Simulation summary

Compound; Space group; System; Functional; Remark; Result
YNi3Cu2; P6/mmm; (0001) plane strained biaxially by +1.5%, remaining dimensions unchanged; DFT-PBEsol; -; calculated band gap 0.00 eV
HfTaNbMo3; Cmm2; -; PET-MAD-S 1.6 (machine-learned potential); -; "Voigt–Reuss–Hill shear modulus 59.03 GPa; Young's modulus E in the Hill approximation 157.2 GPa; isotropic Poisson ratio (VRH) 0.331; longitudinal wave speed cL in a polycrystal 4.438 km/s; S-wave velocity of the polycrystalline material 2.229 km/s; Debye temperature from elastic constants 288.1 K"
VNiSi; P63/mmc; -; PET-OMat-S (machine-learned potential); -; "Voigt–Reuss–Hill shear modulus 82.36 GPa; Young's modulus E in the Hill approximation 216.4 GPa; isotropic Poisson ratio (VRH) 0.314; longitudinal wave speed cL in a polycrystal 6.927 km/s; S-wave velocity of the polycrystalline material 3.607 km/s; Debye temperature from elastic constants 524.3 K"
BiIn3Te6; R3m; -; DFT-HSE06; -; calculated band gap 0.00 eV
KCd2InSe4; I-42m; +1% biaxial strain in the (001) plane; DFT-PBEsol; doubtful: it relaxed to a cell whose proportions differ from the given one's by over 8%; calculated band gap 0.67 eV
CaZn5S4Se2; P3m1; -; DFT-HSE06; doubtful: it includes the strain energy of another functional's geometry; ΔHf -1.02 eV per atom
RbAu3Ge; R3m; -; DFT-PBEsol; -; atomic volume 23.9 A^3/atom
CaAu2In; I4/mmm; -; DFT-PBEsol; -; atomic volume 20.6 A^3/atom